Calculated properties

harmonic transition-state theory on optB88-vdW//rev-vdW-DF2 predicts that the surface reaction H2O(ads) + Cl(ads) → HCl(ads) + OH(ads) on Ru(0001) (remark: the same calculation in rev-vdW-DF2 missed its lab check on barriers; only an estimate, as no saddle converged) has a log10 of the forward rate coefficient in s⁻¹ per surface site at 200 °C, for unit coverages of the reactants of -0.8, a log10 of the forward rate coefficient in s⁻¹ per surface site at 300 °C, for unit coverages of the reactants of 1.7, a log10 of the forward rate coefficient in s⁻¹ per surface site at 400 °C, for unit coverages of the reactants of 3.4 and a lg(k_rev/s⁻¹) at 300 °C, site-normalised, unit coverages of 12.9.

harmonic transition-state theory on rev-vdW-DF2 gives the surface reaction AlF3_ads → AlF2_ads + F_ads on single-crystal Mo(110) (remark: this method missed its lab check on barriers) a log10 of the forward rate coefficient in s⁻¹ at 200 °C of 7.7, a log10 of the forward rate coefficient in s⁻¹ at 300 °C of 8.6, a log10 of the forward rate coefficient in s⁻¹ at 400 °C of 9.3, a lg(k_rev/s⁻¹) at 300 °C, site-normalised, unit coverages of 11.7 and a log10 of the probability of reaction per surface impingement from the gas at 300 °C of 0.0.

harmonic transition-state theory on rev-vdW-DF2 gives the surface reaction CF2O_ads → CF2_ads + O_ads on single-crystal Rh(111) (remark: this method missed its lab check on barriers) a log10 of the forward rate coefficient in s⁻¹ at 200 °C of 3.2, a log10 of the forward rate coefficient in s⁻¹ at 300 °C of 5.0, a log10 of the forward rate coefficient in s⁻¹ at 400 °C of 6.2, a lg(k_rev/s⁻¹) at 300 °C, site-normalised, unit coverages of 3.7 and a log10 of the probability of reaction per surface impingement from the gas at 300 °C of -7.4.